Rh3Ni4, (001) film, about 12 Å thick ({100} on the underlying cubic axes), with Co for the outermost Rh; PBEsol+SOC; magnetic moment: 1.02 μB/atom